{"formula": "cyclo[CCCH2CH2CH(O)CCH2CH]_ad + O_ad → cyclo[CCCH2CH2CH(O)CCHCH]_ad + OH_ad on the (100) surface of Ir", "xc": "r2SCAN+rVV10//rev-vdW-DF2", "remark": "the same calculation in rev-vdW-DF2 missed its lab check", "E_a relative to separately adsorbed reactants [eV]": 1.09}
{"formula": "ALD surface step RhH(CO)4* + O* → RhH(CO)3* + CO2* on Rh(111) with 10.2 nm⁻² of preadsorbed O", "case": "lateral cell area: 1.57 nm²", "xc": "optB88-vdW//rev-vdW-DF2", "remark": "the same calculation in rev-vdW-DF2 missed its lab check on clean surfaces' barriers; it may split as it lands; the barrier may be too high, as the path starts above the reactants' lowest state", "E_a relative to separately adsorbed reactants [eV]": 1.53}